1. Ni15Sr2Zn2 in #166: r2SCAN with spin–orbit coupling orbital magnetic moment of strontium with spins along c -0.002 μB, orbital magnetic moment of strontium with spins along the a axis -0.001 μB